Calculated properties

r2SCAN run on a-InGaZnO4 cooled at a rate of 270 × 10¹² K/s, O atom (neighbours Zn at 1.98 Å (which has 6 O), Zn at 2.00 Å (4 O), In at 2.17 Å (5 O), In at 2.18 Å (6 O)), quenched sample no. 7, free of defects (remark: not checked against measurements; a learned potential made the glass) finished: initial-state O 1s core-level binding energy shift relative to the O average in the defect-free film = 0.11 eV